First-principles data

| Crystal | Symmetry | Theory | Result | expt. |
|---|---|---|---|---|
| H6LiN3Na2 | P42/m, No. 84 | DFT (r2SCAN) | field gradient Vzz (Li) 0.125 ×10²¹ V/m²; field gradient's asymmetry (Li) 0.08; quadrupole coupling size (Li) 0.121 MHz; highest NQR line (Li) 0.061 MHz | - |
| KLiCe2Se4 | Cmcm | r2SCAN+rVV10 | volume 28.6 Å³ per atom | - |
| Ca2Ag2Ga | Immm | DFT (r2SCAN) | interband ε2 (3 eV) 3.6; interband ε2 (5 eV) 4.1 | - |
| HgLiRbS2 | I-4m2, No. 119 | r2SCAN+rVV10 | distance to the next valence band 0.06 eV | - |
| O20SnTi9 | C2/m, No. 12 | DFT (r2SCAN) | distance to the next valence band 0.50 eV | - |
| AcClO4Se | C2/m, No. 12 | DFT (r2SCAN) | quadrupole coupling size (Cl) 5.52 MHz; highest NQR line (Cl) 2.78 MHz | - |
| Cs2Ge2S5 | C2/c, No. 15 | r2SCAN+rVV10 | mean Bader charge (Cs) 0.83 e; mean Bader charge (Ge) 1.42 e; mean Bader charge (S) -0.90 e | - |
| BaBiLuO6Sr | Pc, No. 7 | DFT (r2SCAN) | field gradient Vzz (Ba) -6.99 ×10²¹ V/m²; field gradient's asymmetry (Ba) 0.34; quadrupole coupling size (Ba) 39.9 MHz; highest NQR line (Ba) 20.3 MHz; field gradient Vzz (Sr) -3.97 ×10²¹ V/m²; field gradient's asymmetry (Sr) 0.19 | - |
| GeNiRh | Pnma, No. 62 | DFT (r2SCAN) | mean interband ε2 from 800 to 2500 nm 35 | - |
| Al4Ni3Pt | P4/mmm, No. 123 | DFT (r2SCAN) | formation energy -0.75 eV per atom | - |
| Br7Cs2Ge2Rb | C2/m, No. 12 | r2SCAN+rVV10 | nearest neighbours (Ge–Br) 2.58 Å; nearest neighbours (Cs–Br) 3.57 Å; nearest neighbours (Rb–Br) 3.81 Å | - |
| Sr2PdGa7 | P-4m2 | DFT (r2SCAN) | states at the Fermi level per eV per atom of its element (Sr 4d) 0.28; states at the Fermi level per eV per atom of its element (Pd 4d) 0.24; states at the Fermi level per eV per atom of its element (Ga 4s) 0.048; states at the Fermi level per eV per atom of its element (Ga 4p) 0.26 | - |
| C14H20Br3IN2 | C2/c, No. 15 | r2SCAN+rVV10 | distance to the next valence band 0.00 eV | - |
| AsMgPSn | Cc, No. 9 | r2SCAN+rVV10 | electrons per atom (filled shells, Sn 5s) 1.3; band centre from the valence band top (filled shells, Sn 5s) -7.91 eV; electrons per atom (filled shells, Sn 5p) 2.2; electrons per atom (filled shells, As 4s) 1.7; band centre from the valence band top (filled shells, As 4s) -10.25 eV; electrons per atom (filled shells, As 4p) 4.1 | - |
| Co7Fe | P4/mmm, No. 123 | DFT (r2SCAN) | magnetic moment 2.03 μB per atom | - |
| K3S4V | Pnma, No. 62 | r2SCAN + SOC | r2SCAN gap with the coupling 1.85 eV | - |
| CaO6RuSr2 | P21/c, No. 14 | hybrid DFT (HSE06) | calculated band gap 1.07 eV | - |
| CoF6Fr2Rb | Immm, No. 71 | r2SCAN+U | mean Bader basin volume (Fr) 38.2 Å³; mean Bader basin volume (Rb) 23.5 Å³; mean Bader basin volume (Co) 7.2 Å³; mean Bader basin volume (F) 15.3 Å³ | - |
| Ba2HfTe5Zn | Cmc21, No. 36 | r2SCAN+rVV10 shifted to the HSE06 gap | refractive index at long wavelengths 2.94; electronic permittivity 8.64; refractive index at 589 nm 3.47; birefringence at long wavelengths 0.250; birefringence at 589 nm 0.333; onset of direct absorption at 1 per μm 1.10 eV | - |
| Ca3H2Pb | Cmcm, No. 63 | DFT (r2SCAN) | field gradient Vzz (Pb) -13.9 ×10²¹ V/m²; field gradient's asymmetry (Pb) 0.17; field gradient Vzz (H) -0.041 ×10²¹ V/m²; field gradient's asymmetry (H) 0.11; quadrupole coupling size (H) 0.0029 MHz; highest NQR line (H) 0.0022 MHz | - |
| Cl6HgIr | C2, No. 5 | hybrid DFT (HSE06) | calculated least direct gap 0.76 eV | - |
| Sr2ZnO3 | Immm | DFT (r2SCAN) | distance to the next valence band 0.94 eV | - |
| NaMnVO4 | Pnma | r2SCAN+U | Neel temperature 7.9 K; mean field temperature 22 K; Curie Weiss temperature -17 K; magnon bandwidth 2.4 meV; fastest magnon speed 1.0 km/s | - |
| CaFe2In9 | P6/mmm, No. 191 | DFT (r2SCAN) | states at the Fermi level per eV per atom of its element (Ca 3d) 0.16; states at the Fermi level per eV per atom of its element (Fe 3d) 0.79; states at the Fermi level per eV per atom of its element (In 5s) 0.045; states at the Fermi level per eV per atom of its element (In 5p) 0.19 | - |
| MgYZn2 | P63/mmc, No. 194 | DFT (r2SCAN) | mean Bader basin volume (Y) 17.4 Å³; mean Bader basin volume (Mg) 8.1 Å³; mean Bader basin volume (Zn) 27.4 Å³ | - |
| IrNbRhZn | F-43m, No. 216 | DFT (r2SCAN) | magnetisation 0.14 T; spin polarisation at Fermi level -1 % | - |
| C2H2N4O12 | P21/c, No. 14 | r2SCAN+rVV10 | formation energy -0.33 eV per atom | - |
| Sr2MgCu3As4 | P-4m2 | DFT (r2SCAN) | interband ε2 (0.5 eV) 6.9; interband ε2 (0.75 eV) 5.7; interband ε2 (1 eV) 4.6; interband ε2 (1.25 eV) 4.0; interband ε2 (1.5 eV) 3.7; interband ε2 (2 eV) 5.3 | - |
| AuCa2P | R3m, No. 160 | r2SCAN+rVV10 | nearest neighbours (Ca–P) 2.81 Å; nearest neighbours (Ca–Au) 3.15 Å | - |
| Al2Fe3O12Si3 | Cc, No. 9 | r2SCAN+U | formation energy -2.71 eV per atom | Al2Fe3O12Si3 (almandine, Ia-3d): formation enthalpy = -2.7287 eV/atom (298 K, assessed for consistency with phase equilibria) |
| Ca12Cu6In | Im-3 | DFT (r2SCAN) | interband ε2 (0.5 eV) 108; interband ε2 (0.75 eV) 59; interband ε2 (1 eV) 25; interband ε2 (1.25 eV) 14; interband ε2 (1.5 eV) 14; interband ε2 (2 eV) 11 | - |
| C6Cs2MnN6Na | P21/c, No. 14 | DFT (r2SCAN) | other spins edge below the valence band top 1.13 eV; other spins edge above the conduction band bottom 2.52 eV | - |